First-principles data

Formula & Symmetry & System & Functional & Average nearest-neighbor distance ⟨d_NN⟩ [Å] & Separation of the film's two opposite outermost atomic planes [Å] & Shortest interatomic distance [Å] \\
\hline
RuRh4(001) surface & I4/m & 7.5 Å thick & r2SCAN meta-GGA & 2.585 & 5.574 & 2.578 \\
AuCu3-type YbTl3(111) surface & - & 10.9 Å thick & r2SCAN meta-GGA & 3.294 & 8.498 & 3.255 \\